Calculated properties

rutile germanium(IV) oxide, complex of arsenic replacing germanium and nitrogen replacing oxygen, charge +1, spin 1/2, about Cs symmetry, nucleus: Ge with 5 O at 1.86 to 1.88 Å and 1 N at 1.97 Å, 1.97 Å from the atom with the most spin by DD-PBE0 on HSE06 geometries (remark: the isotropic part lacks core polarization) => ⁷³Ge Fermi contact hyperfine interaction 11.4 MHz, anisotropic ⁷³Ge hyperfine coupling constant b (A∥ = a + 2b) 0.40 MHz
zinc-blende Si<sub>0.5</sub>Ge<sub>0.5</sub> (F-43m), tungsten replacing silicon, an ordered alloy, charge 0, spin 1, about Td symmetry, nucleus: Ge with 3 Si at 2.40 Å and 1 W at 2.49 Å, 2.49 Å from the atom with the most spin, mean of 4 alike by r2SCAN on HSE06 geometries (remark: the isotropic part lacks core polarization) => ⁷³Ge Fermi contact hyperfine interaction 12.3 MHz, anisotropic ⁷³Ge hyperfine coupling constant b (A∥ = a + 2b) 0.62 MHz
monoclinic zirconium(IV) oxide (P2<sub>1</sub>/c), complex of germanium replacing zirconium and hafnium replacing zirconium, charge +1, spin 1/2, about C1 symmetry, nucleus: Ge with 6 O at 1.85 to 2.15 Å, part of the defect, 2.88 Å from the atom with the most spin by HSE06 (remark: the isotropic part lacks core polarization) => ⁷³Ge Fermi contact hyperfine interaction -0.45 MHz, anisotropic ⁷³Ge hyperfine coupling constant b (A∥ = a + 2b) -0.10 MHz
hexagonal lanthanum sesquioxide, complex of fluorine replacing oxygen and germanium replacing lanthanum, charge -1, spin 1/2, on the O site with 4 La at a mean 2.39 Å, about C1 symmetry, nucleus: Ge with 2 O at 1.93 to 1.99 Å and 1 La at 3.24 Å, part of the defect and with the most spin by PBEsol on HSE06 geometries (remark: this charge is never the stable one; the isotropic part lacks core polarization) => ⁷³Ge Fermi contact hyperfine interaction 27.8 MHz, anisotropic ⁷³Ge hyperfine coupling constant b (A∥ = a + 2b) -22.7 MHz
C (Fd-3m), Ge on C's site next to Mg on C's site, charge +1, spin 1/2, about Cs symmetry, nucleus: Ge with 4 C at 1.85 to 2.35 Å and 1 Mg at 2.25 Å, part of the defect, 2.45 Å from the atom with the most spin by r2SCAN on HSE06 geometries (remark: the isotropic part lacks core polarization) => ⁷³Ge Fermi contact hyperfine interaction 18.1 MHz, anisotropic ⁷³Ge hyperfine coupling constant b (A∥ = a + 2b) 1.11 MHz
germanium, interstitial carbon, at the measured lattice, charge +1, spin 1/2, about C2v symmetry, nucleus: Ge with 1 C at 1.95 Å and 3 Ge at 2.43 to 2.55 Å, 1.95 Å from the atom with the most spin, mean of 2 alike by r2SCAN on HSE06 geometries (remark: the isotropic part lacks core polarization) => ⁷³Ge Fermi contact hyperfine interaction 7.44 MHz, anisotropic ⁷³Ge hyperfine coupling constant b (A∥ = a + 2b) 0.62 MHz